3C-silicon carbide (F4̄3m, #216), missing silicon atom, 3C polytype, charge -1, spin 3/2, about Td symmetry, nucleus: C with 4 Si at 1.88 to 1.91 Å, 2.96 Å from the atom with the most spin, mean of 12 alike; DD-PBE0 on HSE06 geometries; isotropic ¹³C hyperfine coupling constant: 4.70 MHz; dipolar ¹³C hyperfine coupling constant T (A∥ = a_iso + 2T): 1.24 MHz; spin-up minus spin-down electron count in the atom's Voronoi cell: 0.033 electrons